First-principles data

[RPBE//rev-vdW-DF2] CHCO on CH3C-precovered Rh(111) (6.0 CH3C/nm²), 1.01 nm² of surface per periodic cell (remark: the same calculation in rev-vdW-DF2 missed its lab check on clean surfaces): formation energy relative to CH4(g), H2O(g) and H2(g) = 3.64 eV, adsorption energy relative to that on the clean surface (positive = destabilized) = 0.39 eV
[HSE] interstitial Cl in amorphous InGaZnO4 of low density (4.75 g/cm³), at a site where it rests at charge -1 as a chloride ion, with Cl bonded to Zn at 2.28 Å, In at 2.83 Å, In at 2.98 Å, Fermi level at the conduction band minimum, against ½Cl2 (remark: a learned potential made the glass; not checked against measurements; one site in one model): defect formation energy, q = -1 = -1.91 eV
[RPBE//rev-vdW-DF2] incoming N atom adsorbed on Ir(111) with 9.7 O per nm² already on the surface, 1.03 nm² of surface per periodic cell (remark: the same calculation in rev-vdW-DF2 missed its lab check on clean surfaces; the layer rearranges into a higher form than its reference, and a lower one may exist; the search may have missed a lower arrangement of the layer): formation energy with NH3(g) and H2(g) as reference states = 2.43 eV, adsorption energy relative to that on the clean surface (positive = destabilized) = 1.52 eV
[rev-vdW-DF2] B adatom on Mo(110) precovered with 23.2 B atoms per nm², 1.12 nm² of surface per periodic cell (remark: this method missed its lab check on clean surfaces): formation energy with BH3(g) and H2(g) as reference states = -1.86 eV, adsorption energy relative to that on the clean surface (positive = destabilized) = -0.89 eV
[RPBE//rev-vdW-DF2] CCHC(CC)CHCHCC on Ru(0001) with 7.9 preadsorbed O atoms per nm², 1.02 nm² of surface per periodic cell (remark: the same calculation in rev-vdW-DF2 missed its lab check on clean surfaces): formation energy with CH4(g) and H2(g) as reference states = 16.15 eV, adsorption energy relative to that on the clean surface (positive = destabilized) = 3.06 eV
[rev-vdW-DF2] CH2 adsorbed on Si-terminated Mo5Si3(110) (remark: this method missed its lab check): formation energy with CH4(g) and H2(g) as reference states = 0.62 eV
[rev-vdW-DF2] CH3CC on the silicon-terminated (021) surface of C49-phase TiSi2 (lattice parameters a < c < b) (remark: this method missed its lab check): formation energy with CH4(g) and H2(g) as reference states = 3.03 eV
[rev-vdW-DF2] C2 adsorbed on Si-terminated CoSi2(111) with 16.1 × 10¹⁴ atoms/cm² of predeposited Si, 1.12 nm² of surface per periodic cell (remark: this method missed its lab check on clean surfaces): formation energy with CH4(g) and H2(g) as reference states = 5.15 eV, adsorption energy relative to that on the clean surface (positive = destabilized) = 1.03 eV